First-principles data

- C substituting for Ge in plane 2 (site 3, 2 Ge and 2 Si neighbors) at the a-Ti0.62(Si,Ge)0.38/Si0.5Ge0.5 interface, sample 1: HSE06 + SOC segregation energy from the bulk -0.08 eV, shift of the electron barrier -0.07 eV